Calculated properties

1. amorphous TiO2 with 4.1 OH/nm², (cyclopentadienyl)tris(dimethylamido)hafnium adsorbed, cell footprint 1.46 nm²: transition-state theory on optB88-vdW//r²SCAN+rVV10 (remark: not checked against measurements; one patch of a glass that a learned potential made; the adsorbed molecule has a nearly broken bond) Arrhenius activation energy Ea,des for desorption of the intact molecule, T = 250 °C 1.69 eV, log10 of the molecular desorption rate constant in s⁻¹ at 150 °C 1.9, log10 of the molecular desorption rate constant in s⁻¹ at 250 °C 5.8, log10 of the molecular desorption rate constant in s⁻¹ at 350 °C 8.4, log10 of the molecular desorption rate constant in s⁻¹ at 450 °C 10.2
2. amorphous InGaZnO4, Zn atom (bonded to 4 O; 3.76 Å from the defect) at an O vacancy holding two H (charge +2; as one H on metal and a hydroxyl; the missing O was bonded to 1 Ga and 3 Zn; nearest metals Zn at 1.8 Å, Zn at 1.9 Å, Zn at 2.7 Å, Ga at 3.1 Å and In at 3.4 Å): HSE06 on r²SCAN geometries (remark: such values missed their lab check; a learned potential made the glass) C_Q(⁶⁷Zn) 29.6 MHz
3. sodium interstitial in hydrogenated silicon nitride glass (SiN:H), 20 at.% hydrogen, net charge +1, mean of the cells: RPA on r²SCAN's orbitals (remark: not checked against measurements; the glass is a bond-switching model; the guest binds to a flaw of the glass in some cells; from 1 of 4 cells) r2SCAN-referenced change in the barrier to diffuse 10 Å away from the lowest site 0.00 eV
4. gaseous RuHCl, name: chlorohydridoruthenium: binary-encounter-Bethe (BEB) theory on Hartree-Fock orbitals with an ωB97M-V threshold (remark: not checked against measurements; Hartree-Fock's electronic state may differ from DFT's; a ground state's spin is unsure) total electron ionization (EI) cross-section maximum 8.30 Å², electron energy E_max at peak ionization cross section 72 eV